Computed values

Compound	Symmetry	Method	Remark	net magnetization [μ_B/atom]
Ti3AuSb5	C2/m	r²SCAN+rVV10	-	0.00
LiGa2SbSe2	No. 119	r²SCAN+rVV10	-	0.00
Li17Mg5Mn4N16	P1	r²SCANh	the magnetic order is undecided	0.17
Sc4B3Bi	No. 143	r2SCAN meta-GGA	the magnetic order is undecided	0.33